DFT results

With RPBE on r2SCAN+rVV10 geometries, we obtain for one antimony atom on an unsupported 1T-ZrS2 monolayer with two sulfur vacancies, one on each side, at the closest possible distance (remark: the same calculation in r2SCAN+rVV10 missed its lab check; may not be converged; the empty opening is metastable) a −ΔE_ads at the most stable site, relative to the free atom of 2.88 eV, a transition-state energy relative to the isolated atom, for passage through the sheet of -1.27 eV, a ΔE_min (ref. adatom on pristine sheet) of -2.65 eV and a ΔE_TS for passing through the sheet (ref. adatom on pristine sheet) of -1.04 eV.
With r2SCAN+rVV10, we obtain for single W adatom on a free-standing h-BN monolayer containing a single B vacancy (remark: this method missed its lab check) a −ΔE_ads at the most stable site, relative to the free atom of 10.47 eV, a transition-state energy relative to the isolated atom, for passage through the sheet of -8.99 eV, an energy relative to bulk W at its deepest site of -2.11 eV, a relative energy of the pass-through transition state (zero: W atom in its bulk) of -0.63 eV, a ΔE_min (ref. adatom on pristine sheet) of -10.13 eV and a ΔE_TS for passing through the sheet (ref. adatom on pristine sheet) of -8.65 eV.
Calculations on Ir/1H-WS2 free-standing monolayer with two adjacent top-face S monovacancies (one Ir atom) with rev-vdW-DF2 on r2SCAN+rVV10 geometries (remark: the same calculation in r2SCAN+rVV10 missed its lab check) yield a −ΔE_ads at the most stable site, relative to the free atom of 5.98 eV and a ΔE_min (ref. adatom on pristine sheet) of -2.90 eV.
With rev-vdW-DF2 on r2SCAN+rVV10 geometries, we obtain for one Na atom on free-standing pristine monolayer h-BN, at 6% biaxial tension (remark: the same calculation in r2SCAN+rVV10 missed its lab check) a −ΔE_ads at the most stable site, relative to the free atom of 0.16 eV and a transition-state energy relative to the isolated atom, for passage through the sheet of 6.91 eV.
Calculations on isolated Re atom on a suspended pristine 1T-TiS2 monolayer with rev-vdW-DF2 on r2SCAN+rVV10 geometries (remark: the same calculation in r2SCAN+rVV10 missed its lab check; a second code binds it more weakly) yield a −ΔE_ads at the most stable site, relative to the free atom of 6.25 eV and a transition-state energy relative to the isolated atom, for passage through the sheet of -4.56 eV.
Calculations on one bismuth atom on an unsupported 1T-PtSe2 monolayer with two selenium vacancies, one on each side, at the closest possible distance with HSE06+rVV10 on r2SCAN+rVV10 geometries (remark: the same calculation in r2SCAN+rVV10 missed its lab check; may not be converged) yield a −ΔE_ads at the most stable site, relative to the free atom of 4.24 eV, a transition-state energy relative to the isolated atom, for passage through the sheet of -2.47 eV, a ΔE_min (ref. adatom on pristine sheet) of -3.21 eV and a ΔE_TS for passing through the sheet (ref. adatom on pristine sheet) of -1.45 eV.
With RPBE on r2SCAN+rVV10 geometries, we obtain for one Cd atom on free-standing monolayer 1H-WSe2 with one Se vacancy in the upper face (remark: the same calculation in r2SCAN+rVV10 missed its lab check) a −ΔE_ads at the most stable site, relative to the free atom of -0.86 eV, a transition-state energy relative to the isolated atom, for passage through the sheet of 6.04 eV, a ΔE_min (ref. adatom on pristine sheet) of 0.71 eV and a ΔE_TS for passing through the sheet (ref. adatom on pristine sheet) of 5.89 eV.
Calculations on one W atom on a perfect, vacancy-free 1H-MoS2 ML sheet (freestanding) with RPBE on r2SCAN+rVV10 geometries (remark: the same calculation in r2SCAN+rVV10 missed its lab check; a lower state that displaces an atom of the sheet isn't counted) yield a −ΔE_ads at the most stable site, relative to the free atom of 2.83 eV.
With RPBE on r2SCAN+rVV10 geometries, we obtain for one indium atom on an unsupported InSe monolayer with one selenium vacancy on the upper side (remark: the same calculation in r2SCAN+rVV10 missed its lab check) a −ΔE_ads at the most stable site, relative to the free atom of 1.43 eV, a transition-state energy relative to the isolated atom, for passage through the sheet of 0.53 eV, a ΔE_min (ref. adatom on pristine sheet) of -0.67 eV and a ΔE_TS for passing through the sheet (ref. adatom on pristine sheet) of 1.28 eV.
With rev-vdW-DF2 on r2SCAN+rVV10 geometries, we obtain for one Ru atom on free-standing monolayer 1H-WSe2 with two Se vacancies, one in each face and as close as they can be (remark: the same calculation in r2SCAN+rVV10 missed its lab check) a −ΔE_ads at the most stable site, relative to the free atom of 4.83 eV, a transition-state energy relative to the isolated atom, for passage through the sheet of -3.14 eV, a ΔE_min (ref. adatom on pristine sheet) of -2.33 eV and a ΔE_TS for passing through the sheet (ref. adatom on pristine sheet) of -0.63 eV.
With RPBE on rescaled r2SCAN geometries, we obtain for the substitutional-interstitial Si-B pair (Si on the Cu site) in cubic Cu (Fm-3m) (108-atom host supercell) (remark: not checked against measurements; the lone B has another site of nearly the same energy; may not be converged with the k-mesh) a binding energy E_b in the most energetically favorable arrangement identified (positive values indicate attraction) of 0.035 eV.
With r2SCAN+rVV10, we obtain for one Co atom on free-standing graphene with a divacancy whose 4 rim atoms are replaced by O (remark: this method missed its lab check) a −ΔE_ads at the most stable site, relative to the free atom of 1.80 eV, an energy relative to bulk Co at its deepest site of 3.10 eV and a ΔE_min (ref. adatom on pristine sheet) of -0.97 eV.
Calculations on Sb adatom on free-standing graphene with a 21.8° tilt grain boundary of pentagon-heptagon pairs with HSE06+rVV10 on r2SCAN+rVV10 geometries (remark: the same calculation in r2SCAN+rVV10 missed its lab check) yield a −ΔE_ads at the most stable site, relative to the free atom of 0.20 eV, a transition-state energy relative to the isolated atom, for passage through the sheet of 8.16 eV, a ΔE_min (ref. adatom on pristine sheet) of -0.01 eV and a ΔE_TS for passing through the sheet (ref. adatom on pristine sheet) of 8.35 eV.
Calculations on one Zr atom on free-standing pristine monolayer 1H-MoSe2 with r2SCAN+rVV10 (remark: this method missed its lab check; a lower state that displaces an atom of the sheet isn't counted) yield a −ΔE_ads at the most stable site, relative to the free atom of 3.12 eV and an energy relative to bulk Zr at its deepest site of 2.84 eV.
Calculations on one Pb atom on free-standing monolayer 1H-MoS2 with one S vacancy in the upper face with HSE06+rVV10 on r2SCAN+rVV10 geometries (remark: the same calculation in r2SCAN+rVV10 missed its lab check) yield a −ΔE_ads at the most stable site, relative to the free atom of 3.78 eV, a transition-state energy relative to the isolated atom, for passage through the sheet of 3.93 eV, a ΔE_min (ref. adatom on pristine sheet) of -2.68 eV and a ΔE_TS for passing through the sheet (ref. adatom on pristine sheet) of 5.03 eV.
With r2SCAN+rVV10, we obtain for isolated Pd atom on free-standing monolayer h-BN with a four-atom hole (one N and its 3 neighbours) passivated by one H on each of its 6 rim atoms (remark: this method missed its lab check) a −ΔE_ads at the most stable site, relative to the free atom of 1.37 eV, a transition-state energy relative to the isolated atom, for passage through the sheet of -0.87 eV, an energy relative to bulk Pd at its deepest site of 3.07 eV, a relative energy of the pass-through transition state (zero: Pd atom in its bulk) of 3.57 eV, a ΔE_min (ref. adatom on pristine sheet) of -0.07 eV and a ΔE_TS for passing through the sheet (ref. adatom on pristine sheet) of 0.43 eV.
With HSE06+rVV10 on r2SCAN+rVV10 geometries, we obtain for one Y atom on free-standing graphene with a six-atom hole (one ring) whose 6 rim atoms are replaced by N (remark: the same calculation in r2SCAN+rVV10 missed its lab check) a −ΔE_ads at the most stable site, relative to the free atom of 8.47 eV and a ΔE_min (ref. adatom on pristine sheet) of -6.78 eV.
With RPBE-D3(0) on r2SCAN+rVV10 geometries, we obtain for one S atom on free-standing graphene with a single C vacancy (remark: barely checked against measurements) an energy required to remove the atom from its most stable site to the free-atom state of 6.69 eV.
With HSE06+rVV10 on r2SCAN+rVV10 geometries, we obtain for one Sb atom on a free-standing trigonal-prismatic (1H) WSe2 monolayer missing one Se atom from its upper face (remark: the same calculation in r2SCAN+rVV10 missed its lab check) a −ΔE_ads at the most stable site, relative to the free atom of 3.75 eV, a transition-state energy relative to the isolated atom, for passage through the sheet of 2.71 eV, a ΔE_min (ref. adatom on pristine sheet) of -3.44 eV and a ΔE_TS for passing through the sheet (ref. adatom on pristine sheet) of 3.02 eV.
With HSE06+rVV10 on r2SCAN+rVV10 geometries, we obtain for Ru adatom on free-standing 1L 1H-MoSe2 with one top-face Se atom exchanged for O (remark: the same calculation in r2SCAN+rVV10 missed its lab check) a −ΔE_ads at the most stable site, relative to the free atom of 2.52 eV, a transition-state energy relative to the isolated atom, for passage through the sheet of -0.88 eV, a ΔE_min (ref. adatom on pristine sheet) of -0.34 eV and a ΔE_TS for passing through the sheet (ref. adatom on pristine sheet) of 1.30 eV.
With r2SCAN+rVV10, we obtain for isolated Ni atom on a suspended pristine 1T-PtS2 monolayer (remark: this method missed its lab check) a −ΔE_ads at the most stable site, relative to the free atom of 2.92 eV and an energy relative to bulk Ni at its deepest site of 1.93 eV.
With HSE06+rVV10 on r2SCAN+rVV10 geometries, we obtain for a single Cd adatom on suspended graphene containing a H-passivated divacancy, one H on each of its 4 edge atoms (remark: the same calculation in r2SCAN+rVV10 missed its lab check) a −ΔE_ads at the most stable site, relative to the free atom of 0.21 eV, a transition-state energy relative to the isolated atom, for passage through the sheet of 3.84 eV, a ΔE_min (ref. adatom on pristine sheet) of -0.03 eV and a ΔE_TS for passing through the sheet (ref. adatom on pristine sheet) of 4.01 eV.
With RPBE on r2SCAN+rVV10 geometries, we obtain for one Ca atom on free-standing graphene with a single C vacancy whose 3 rim atoms are replaced by N (remark: the same calculation in r2SCAN+rVV10 missed its lab check) a −ΔE_ads at the most stable site, relative to the free atom of 4.14 eV, a transition-state energy relative to the isolated atom, for passage through the sheet of 0.62 eV, a ΔE_min (ref. adatom on pristine sheet) of -3.79 eV and a ΔE_TS for passing through the sheet (ref. adatom on pristine sheet) of 0.97 eV.
With r2SCAN+rVV10, we obtain for one Ti atom on free-standing monolayer 1H-MoTe2 with O in place of one Te of the upper face (remark: this method missed its lab check) a −ΔE_ads at the most stable site, relative to the free atom of 5.19 eV, a transition-state energy relative to the isolated atom, for passage through the sheet of -1.36 eV, an energy relative to bulk Ti at its deepest site of -0.32 eV, a relative energy of the pass-through transition state (zero: Ti atom in its bulk) of 3.51 eV, a ΔE_min (ref. adatom on pristine sheet) of -3.37 eV and a ΔE_TS for passing through the sheet (ref. adatom on pristine sheet) of 0.46 eV.